Calculated properties

CCSD(T)//ωB97X-D3(BJ) predicts that the gas-phase dissociation MoMe(CO) → Mo(CO) + CH3 (remark: not checked against measurements) has a bond dissociation energy (BDE) at 0 K of 2.65 eV.
ωB97M-V//ωB97X-D3(BJ) gives the gas-phase dissociation SiCl3(NSi2H6) → SiCl2(NSi2H6) + Cl (remark: not checked against measurements) a bond dissociation energy (BDE) at 0 K of 4.86 eV.